Computed values

We ran rev-vdW-DF2 with spin-orbit coupling on a bilayer of MoSiGeN4 (N-Ge-N-Mo-N-Si-N from the bottom) on MoSi2N4 in AbBcBbA BcCaCcB stacking (site letters run upward, cations lowercase and anions uppercase, layers constrained to equal in-plane lattice constants) (remark: not checked against measurements) and found that its valence band maximum relative to the vacuum above (at Γ) is -4.795 eV, its share of the valence band maximum on layer 1 from the bottom is 98 %, its share of the valence band maximum on layer 2 from the bottom is 2 %, its conduction band minimum relative to the vacuum above (at K) is -3.946 eV, its share of the conduction band minimum on layer 1 from the bottom is 0.00 % and its share of the conduction band minimum on layer 2 from the bottom is 100 %. When a bilayer of GaSe-type GaInS2 (S-Ga-In-S from the bottom) in AbbA BaaB stacking (registry given bottom first, anions in caps) is calculated with rev-vdW-DF2 (remark: not checked against measurements), the valence band maximum relative to the vacuum above is -6.559 eV and the conduction band minimum relative to the vacuum above is -5.219 eV. We ran LDA on monolayer AlGaTe3 in the α-In2Se3 structure with atomic sequence Te–Al–Te–Ga–Te from bottom to top (reversed polarity (4-fold metal at top), cell clamped to the polar one (4-fold metal at bottom)) (remark: not checked against measurements; the polar form is unstable) and found that its valence band maximum relative to the vacuum above is -4.494 eV and its conduction band minimum relative to the vacuum above is -3.886 eV. We ran rev-vdW-DF2 with spin-orbit coupling on a MoS2 6-layer with stacking sequence AbA/BcB/AbA/CaC/AbA/BcB (registry given bottom first, anions in caps) (remark: not checked against measurements) and found that its valence band maximum relative to the vacuum above (at Γ) is -5.565 eV, its share of the valence band maximum on layer 1 from the bottom is 8 %, its share of the valence band maximum on layer 2 from the bottom is 35 %, its share of the valence band maximum on layer 3 from the bottom is 32 %, its share of the valence band maximum on layer 4 from the bottom is 15 % and its share of the valence band maximum on layer 5 from the bottom is 8 %. When a bilayer of SnSSe (Se-Sn-S from the bottom) on ZrSe2 in AbC BcA stacking (sites lettered from the bottom, anions in capitals, strained to a common lattice) is calculated with optB86b-vdW (remark: not checked against measurements), the valence band maximum relative to the vacuum above is -6.091 eV and the conduction band minimum relative to the vacuum above is -5.814 eV. When 4L GaSe (AbbA BccB CbbC AccA stacking) (registry given bottom first, anions in caps) is calculated with LDA (remark: not checked against measurements), the valence band maximum relative to the vacuum above is -5.320 eV and the conduction band minimum relative to the vacuum above is -4.119 eV. We ran HSE06 on r²SCAN+rVV10 geometries on a bilayer of WSiGeN4 (N-Si-N-W-N-Ge-N from the bottom) on WSi2N4 in AbBcBbA CaAbAaC stacking (sites lettered from the bottom, anions in capitals, strained to a common lattice) (remark: not checked against measurements) and found that its valence band maximum relative to the vacuum above (at Γ) is -5.985 eV, its share of the valence band maximum on layer 1 from the bottom is 4 %, its share of the valence band maximum on layer 2 from the bottom is 96 %, its conduction band minimum relative to the vacuum above (at K) is -3.659 eV, its share of the conduction band minimum on layer 1 from the bottom is 100 % and its share of the conduction band minimum on layer 2 from the bottom is 0.00 %. We ran optB86b-vdW on a bilayer of HfSSe (Se-Hf-S from the bottom) on HfS2 in AbC BaC stacking (site letters run upward, cations lowercase and anions uppercase, layers constrained to equal in-plane lattice constants) (remark: not checked against measurements) and found that its valence band maximum relative to the vacuum above is -5.809 eV and its conduction band minimum relative to the vacuum above is -5.344 eV. When a bilayer of GaSe-type GaInSe2 (Se-Ga-In-Se from the bottom) on SnSe2 in AbC AbbA stacking (site letters run upward, cations lowercase and anions uppercase, layers constrained to equal in-plane lattice constants) is calculated with rev-vdW-DF2 with spin-orbit coupling (remark: not checked against measurements), the valence band maximum relative to the vacuum above (at 0.21 of the way from Γ to K) is -6.015 eV, the share of the valence band maximum on layer 1 from the bottom is 24 %, the share of the valence band maximum on layer 2 from the bottom is 76 %, the conduction band minimum relative to the vacuum above (at M) is -5.583 eV, the share of the conduction band minimum on layer 1 from the bottom is 94 % and the share of the conduction band minimum on layer 2 from the bottom is 6 %. We ran LDA on a monolayer of NbOBr2 isostructural with NbOI2 (+2% uniaxial strain along the halogen-bridged axis, other axis clamped, relaxed from a polar start) (remark: not checked against measurements; it has no polar well) and found that its valence band maximum relative to the vacuum above is -5.792 eV and its conduction band minimum relative to the vacuum above is -5.209 eV. We ran LDA on a bilayer of ZrSSe (Se-Zr-S from the bottom) on HfSe2 in AbC AcB stacking (site letters run upward, cations lowercase and anions uppercase, layers constrained to equal in-plane lattice constants) (remark: not checked against measurements; rough, as the gap is nearly or fully closed) and found that its valence band maximum relative to the vacuum above is -5.435 eV and its conduction band minimum relative to the vacuum above is -5.386 eV.